DFT results

rev-vdW-DF2//r²SCAN+rVV10 run on methylated amorphous SiO2 (a model of SiOCH), with 2.8 Si-CH3 and 1.4 OH per nm², reaction O-H* + RuCp2 → O-Ru(C5H5)* + CpH (RuCp2 = bis(cyclopentadienyl)ruthenium), 1.45 nm² cell (remark: r2SCAN+rVV10 missed its lab check on barriers; a lower path may exist; one patch of a glass that a learned potential made; the slab may have a lower form) finished: ΔE‡ (from the adsorbed state) = 2.03 eV, transition-state level, with the zero of energy at the separated reactants = 1.37 eV
r²SCAN+rVV10 run on otherwise hydrogen-terminated Si(001) 2x1 surface, reaction SiH2* → Si* + H2(g) (elimination from an adsorbed fragment; the group's H leaves with one of its own H atoms) bridging the two atoms of one dimer (Si and Si), 2.36 nm² cell (remark: not checked against measurements; a higher saddle may lie on the way) finished: activation energy Ea = 1.91 eV, backward barrier from an intermediate = 1.19 eV